First-principles data

Calculations on a substitutional antimony impurity complexed with a substitutional boron impurity in Si (charge 0, C3v symmetry, local vibrational mode: the highest of 2, 2-fold degenerate) with r2SCAN yield a harmonic wavenumber of 637 cm-1, a harmonic wavenumber (64-site cell, one k-point) of 642 cm-1 and a harmonic wavenumber (¹⁰B in place of ¹¹B at the defect's B) of 662 cm-1.
With rev-vdW-DF2, we obtain for the band of the bend of OH bonded to Hf and Si (one mode per cell) at the reacting site after the step O-H* + HfCl4 → O-HfCl3* + HCl on amorphous SiO2 with 4.1 OH per nm² (1.5 nm² cell) (remark: such values missed their lab check in r2SCAN+rVV10; one small patch, and a learned potential made the glass; the product may have lower forms) a harmonic wavenumber of 1188 cm-1.